{"compound": "wurtzite AlN", "space_group": "P63mc", "system": "Ca on Al's site next to O on N's site, charge +1, spin 1/2, about C1 symmetry, nucleus: N with 3 Al at 1.90 to 1.94 Å and 1 Ca at 2.22 Å, with the most spin", "method": "HSE06", "¹⁴N isotropic hyperfine coupling constant [MHz]": 23.3, "dipolar hyperfine coupling T of ¹⁴N (A∥ = A_iso + 2T) [MHz]": 35.8, "CQ(¹⁴N) [MHz]": 5.25, "EFG asymmetry parameter η": 0.03, "N↑ − N↓ in the atom's Voronoi cell [electrons]": 0.756, "Ns↑ − Ns↓ in the atom's PAW sphere [electrons]": 0.018}